## 3-atom Co cluster on Ru(0001), with a full layer of H in fcc hollows, most stable structure found, including reactions with the surface
r2SCAN+rVV10 results
remark: it reacts with the surface, and a lower structure may well be missing
d_min(Co-Co) in the cluster: 2.40 Å
nearest-neighbour distance to surface H: 1.77 Å
net Bader charge of the cluster: 1.36 e
cluster-projected net spin moment, Hirshfeld scheme: 5.7 Bohr magnetons
E_adh, frozen free-cluster reference (positive = bound): 7.55 eV

## O3 + clean bixbyite Y2O3(111) system, intact molecule, surface coverage 0.52 nm^-2
r2SCAN+rVV10 results
remark: the gap nearly closes, so it's sensitive to the cell and method
distortion energy of the surface on adsorption: 1.28 eV
E_def(adsorbate): 0.45 eV
interaction energy of the strained adsorbate and surface in the distortion/interaction analysis: -3.69 eV
adsorption energy contribution from nonlocal vdW correlation: -0.19 eV
ΔZPE of adsorption: 0.02 eV
harmonic wavenumber of the highest-frequency adsorbate mode: 1139 1/cm

## OSiO(ads) → SiO(ads) + O(ads) on the Mo(110) surface
RPBE//rev-vdW-DF2 results
forward activation barrier from the adsorbed reactant: 0.10 eV

## the gas-phase dissociation LaCl3(AsH3) → LaCl3 + AsH3
CCSD(T)//ωB97X-D3(BJ) results
remark: not checked against measurements
BDE at 0 K: 0.56 eV

## wurtzite-type AlN with calcium substituted on 8.33% and silicon on 8.33% of the cation sites, Al40Ca4Si4N48 SQS (one configuration), (0001) film strained biaxially by -2%, homogeneous +P to -P or reverse switching through the layered hexagonal structure
PBEsol results
remark: the same calculation in r2SCAN+rVV10 missed its lab check; real films switch at far lower fields
intrinsic E_c from the steepest slope of the path (forward): 46.1 MV/cm
intrinsic coercive field from the maximum slope of the switching path, backward: 47.2 MV/cm

## amorphous In-Ga oxide (In:Ga = 1:5), Ga atom (bonded to 4 O; 2.25 Å from the defect) at interstitial H (charge -1; as H on metal; nearest metals Ga at 1.7 Å, Ga at 1.8 Å, Ga at 2.3 Å, Ga at 2.8 Å and In at 3.3 Å)
r2SCAN results
remark: not checked against measurements; a learned potential made the glass; usually not the lowest form at this charge; without the cell's charged background, about 0.2 eV higher per unit of positive charge; with the core hole its sign may differ
Ga 1s BE shift (initial state only) vs. mean Ga BE of the defect-free film: -0.19 eV
initial-state Ga 1s core-level shift (CLS) from the same atom's binding energy in the pristine structure: 0.01 eV

## freestanding ZrO2 membrane with (100) faces and 7 cation layers, derived from the tetragonal P42/nmc polymorph, indices based on a 3.6 × 3.6 × 5.2 Å unit cell, bare surfaces
r2SCAN+rVV10 results
remark: not checked against measurements
average cation Bader charge in cation layer 1 from the surface (averaged over both surfaces): 2.62 e
average cation Bader charge in cation layer 2 from the surface (averaged over both surfaces): 2.66 e
average cation Bader charge in cation layer 3 from the surface (averaged over both surfaces): 2.67 e
average cation Bader charge in cation layer 4 from the surface (averaged over both surfaces): 2.70 e

## amorphous HfO2 with 6.7 F per nm², surface Hf atom (bonded to 4 O and 2 F; 3.4 Å below the surface's top heavy atom)
r2SCAN ΔSCF on r2SCAN+rVV10 geometries results
remark: its lab check passed, but had no case like this; one small patch, and a learned potential made the glass; the surface is metastable, as it has a lower form; its calibration, in a metal, may not carry over; less sure for a transition metal in a compound
hafnium 4f7/2 ionisation energy referred to the vacuum level and calibrated against one measured line: 22.77 eV

## Mn + Cs system (two neutral atoms in free space), lowest-energy state found, separate α and β spatial orbitals
scalar-relativistic r2SCAN results
net number of unpaired spins at a separation of 1.3 Å: 2
net number of unpaired spins at a separation of 1.4 Å: 2
net number of unpaired spins at a separation of 2 Å: 4

## wurtzite-type ZnO with lithium substituted on 25% and gallium on 25% of the cation sites, single-domain, fully relaxed Zn24Li12Ga12O48 supercell, one special quasi-random structure
r2SCAN+rVV10 results
remark: not checked against measurements
e33 piezoelectric coefficient: 1.31 C/m2
e31 piezoelectric coefficient: -0.56 C/m2
e15 piezoelectric coefficient: -0.52 C/m2
e31,eff of a substrate-clamped thin film: -1.15 C/m2

## pyrrole adsorbed on bare C54-TiSi2(001), intact molecule, surface coverage 0.64 nm^-2
rev-vdW-DF2 results
remark: not checked against measurements; the thin slab distorts; the surface is metastable, as it has a lower form
adsorbate binding energy E_b (more negative = stronger binding): -1.20 eV

## gas-phase reaction RuOF4 → RuF4 + O
optB88-vdW//PBE0-D3(BJ) results
remark: not checked against measurements
heat of reaction, ΔH, at 298 K: 442.1 kJ mol⁻¹

## Br in place of one N atom 4.3 Å below the TiN(100) surface
RPBE on rescaled rev-vdW-DF2 geometries results
remark: the same calculation in rev-vdW-DF2 missed its lab check on pure metals
substitution energy (Br taken from gaseous HBr minus ½ H2, N returned to gaseous NH3 minus 3/2 H2): 6.35 eV

## Cu(111) (clean surface), bis(cyclopentadienyl)ruthenium adsorbed on a full inhibitor layer of acetic acid (bound by AcOH → C2H3O2* + ½ H2; 6.7 per nm²), less one molecule per cell,, 1.48 nm² supercell
transition-state theory on rev-vdW-DF2//r2SCAN+rVV10 results
remark: not checked against measurements; with estimated vibrations
activation energy for molecular desorption from the Arrhenius equation at 250 °C: 0.39 eV
log10 k_des (k_des in s⁻¹) for desorption of the intact molecule at 150 °C: 11.7
log10 k_des (k_des in s⁻¹) for desorption of the intact molecule at 250 °C: 12.6

## InGaZnO4 in No. 10, substitutional Ir on the Ga site (Ir_Ga), ordered-cation model, N↑ − N↓ equivalent to 0 μB at q = +2 and 1 μB at q = +1
DD-r2SCAN + one-dimensional multiphonon theory with HSE06 coupling results
remark: a lower electronic state was found; such values missed their lab check badly, and real capture can be far faster
direct NMP hole capture cross section, 300 K, charge state +1: 2.4e-19 cm²

## Br loss from Ta(NH2)Br2* to give Ta(NH2)Br* and Br* on the N-terminated (10-11) facet of epsilon-TaN
r2SCAN+rVV10//rev-vdW-DF2 results
remark: the same calculation in rev-vdW-DF2 missed its lab check
forward activation barrier from the adsorbed reactant: 0.04 eV

## gaseous RuI2(CO)2, name: dicarbonyldiiodoruthenium
ωB97M-V//ωB97X-D3(BJ) results
ground state multiplicity M: 1

## gas-phase dissociation OsCp2 → OsCp + Cp
r2SCAN-D4//ωB97X-D3(BJ) results
remark: not checked against measurements; a structure keeps a stray imaginary mode
BDE at 0 K: 6.49 eV

## gas-phase reaction AlI3 + H2O → AlI2(OH) + HI
transition-state theory on r2SCAN-D4//PBE0-D3(BJ) results
remark: not checked against measurements; the saddle lies below the separated products; the reactants first form a complex; the barrier from the reactants' complex may be much higher
base-10 logarithm of the per-molecule reaction rate in s⁻¹ at 200 °C and p(co-reactant) = 100 Pa: 4.8
base-10 logarithm of the per-molecule reaction rate in s⁻¹ at 300 °C and p(co-reactant) = 100 Pa: 4.6
base-10 logarithm of the per-molecule reaction rate in s⁻¹ at 400 °C and p(co-reactant) = 100 Pa: 4.5

## inward hydrogen diffusion at IrSi(011) (Si-terminated), axes b < a < c, 1.3 H atoms/nm², from its most stable site up to 2.15 Å deep to that 2.15 to 4.3 Å deep, no tunneling
BEEF-vdW + harmonic transition-state theory on rescaled rev-vdW-DF2 geometries and vibrations results
remark: not checked against measurements; a whole plane shifted sideways, so it may depend on the slab's size
log₁₀ rate constant (s⁻¹) at 200 °C: 8.9
log₁₀ rate constant (s⁻¹) at 300 °C: 9.6
log₁₀ rate constant (s⁻¹) at 400 °C: 10.1

## Ru(0001)/a-SiO2/Ru(0001) MIM structure with 1.1 added oxygen atoms per nm², O atom (bonded to 2 Si at 1.60 to 1.62 Å with an angle of 157°; 3.8 Å into the amorphous SiO2 from the electrode's outer plane) in a stack
PBEsol ΔSCF on r2SCAN geometries results
remark: atoms' shifts narrowly missed their lab check; one small model of the interface; the shift's zero is unsure by a few tenths of an eV
E_B − ⟨E_B⟩ for O 1s (average taken in amorphous SiO2, 3–5.5 Å from the metal): -0.09 eV
O 1s ΔBE (initial state only, vs. the a-SiO2 average taken 3–5.5 Å from the metal): -0.20 eV
final-state contribution to the O 1s core-level shift relative to the mean line in amorphous SiO2 3 to 5.5 Å from the metal: 0.11 eV

## α-cristobalite SiO2(101) with 4.9 single silanols per nm², band of the Si-O stretch of OH bonded to Si (mixed with the bend of OH bonded to Si; motion of the slab's own bonds; 3 modes per cell) at the reacting site before the step Hf-O-H* + ZrCl4 → Hf-O-ZrCl3* + HCl (earlier: HfCl4 binds at O-H and loses Cl as HCl, then H2O replaces the grafted group's Cl with OH, releasing HCl (three times)), 1.6 nm² cell
r2SCAN+rVV10 results
remark: such values missed their lab check in r2SCAN+rVV10
harmonic vibrational frequency of the band's lowest mode: 911 1/cm
highest harmonic normal-mode frequency within the band: 962 1/cm

## amorphous indium gallium zinc oxide with an atomic ratio of In:Ga:Zn = 2:2:1, 12 O atoms (those within 4 Å of the defect) at interstitial H (charge -1; as H on metal; nearest metals In at 1.8 Å, In at 2.0 Å, Ga at 2.8 Å, In at 3.1 Å and Zn at 3.2 Å)
r2SCAN results
remark: not checked against measurements; a learned potential made the glass; usually not the lowest form at this charge; without the cell's charged background, about 0.2 eV higher per unit of positive charge
mean O 1s ΔBE (initial state, same atoms, defective minus defect-free): -0.11 eV

## transformation of H2O2 plus SiH2(OH)(GeH3) into H2O plus SiH2(OH)(OGeH3) under aqueous conditions, in pure water, 1 M undissociated molecules, continuum solvation only
DLPNO-CCSD(T)/CBS//B3LYP-D4 plus ωB97M-V/SMD solvation results
remark: checked against only a few measurements
G(products) − G(reactants) at 25 °C: -468.3 kJ mol⁻¹

## β-Si3N4(0001) surface with 6.0 NH2 and 6.0 NH groups per nm², surface N atom (bonded to 2 H and Si, and to Ga of the adsorbate; donating an H bond to N; level with the adsorbate-free surface's top heavy atom) beside the adsorbed product of the step N-H* + GaEt3 → N-GaEt2* + C2H6, surface coverage 0.67 nm⁻²
r2SCAN on r2SCAN+rVV10 geometries results
remark: the product may have lower forms
net Bader charge of the nitrogen atom in the ground state: -1.60 e
Bader atomic charge q(N) in the core-hole final state, hole charge counted: -1.45 e

## AlCpI adsorbed on Al/Co-terminated CoAl(110)
rev-vdW-DF2 results
remark: this method missed its lab check
E_form using solid Al and CH4, HI and H2 gases as references: 1.85 eV

## reaction Rh(acac)(cod)* → Rh(CH3C(O)CHC(CH2)O)(cod)* + H* on Rh(111), acac: acetylacetonate, cod: 1,5-cyclooctadiene
harmonic transition-state theory on rev-vdW-DF2 results
remark: this method missed its lab check on barriers
lg(k_fwd/s⁻¹) at 200 °C: 9.5
lg(k_fwd/s⁻¹) at 300 °C: 10.1
lg(k_fwd/s⁻¹) at 400 °C: 10.5
log10 of the backward rate constant in site⁻¹ s⁻¹ at 300 °C and unit coverages: 6.7
log10 of the reactive sticking coefficient at 300 °C: 0.0

## aqueous half-reaction [Sn(H2PO4)(OH)3(H2O)2] + 2 H⁺ + 2 e⁻ ⇌ [Sn(HPO4)(H2O)3] + 2 H2O, ligand, in any protonation state: phosphate
LC-ωPBE-D3(BJ)/SMD//B3LYP-D4 with no outer waters results
remark: the same calculation in ωB97M-V/SMD missed its lab check; the method's mean absolute error on like measurements is 0.44 V
E°_red (vs. SHE): 0.26 V

## reaction Ir(C2H4)2(Cp)* → Ir(cyclo[CCHCHCHCH])(C2H4)2* + H* on Al/Ir-terminated IrAl(110)
rev-vdW-DF2 results
remark: this method missed its lab check
forward activation barrier from the adsorbed reactant: 0.09 eV
energy of the activated complex relative to the reactant in the gas phase: -0.57 eV

## gaseous SrO⁻, doublet, anion of: strontium monoxide
ωB97X-D3(BJ) results
Sr Hirshfeld charge: -0.12 e
O Hirshfeld charge: -0.88 e
Hirshfeld spin population on the Sr atom: 0.99
Hirshfeld spin population on the O atom: 0.01

## gaseous hexacarbonylchromium (Cr(CO)6), C atom (bonded to O and Cr; one of 6 alike), isolated molecule
r2SCAN on r2SCAN+rVV10 geometries results
net Bader charge of the carbon atom in the ground state: 0.94 e
Bader atomic charge q(C) in the core-hole final state, hole charge counted: 0.39 e

## the reaction CH4* → CH3* + H* on Ir(111) precovered with 5.8 CH3C per nm², 1.03 nm² cell
optB88-vdW//rev-vdW-DF2 results
remark: not checked against measurements
energy of reaction with all species adsorbed separately: 0.25 eV